First-principles data

At the r²SCAN+rVV10 level, the band of the O-H stretch of weakly hydrogen-bonded OH bonded to Si (the higher in wavenumber of 2 such; 3 modes per cell) at the reacting site after the step O-SiMe3* + [AlMe2(OiPr)]2 → O-Al2Me3(OiPr)2* + SiMe4 (earlier: SiMe3(NMe2) binds at O-H and loses NMe2 as HNMe2) on hydroxylated α-cristobalite SiO2(101) (single silanols, 4.9 OH/nm²) (cell area 1.6 nm²) (remark: not checked against measurements; the product may have lower forms) shows an infrared intensity (per cell, field normal to the surface) of 76 km/mol.

At the rev-vdW-DF2 level, the band of the twist of GeH2 bonded to Ge and Si (mixed with the wag of GeH2 bonded to Ge and Si; one mode per cell) at the reacting site after the step Ge2H6(g) → Ge2H5* + H* (at the two atoms of one dimer (bare Si and bare Si)) on H/Si(001)-(2×1) (fully covered apart from the reacting sites) (cell area 2.4 nm²) (remark: not checked against measurements; the product may have lower forms) shows an infrared intensity (per cell, field normal to the surface) of 22 km/mol.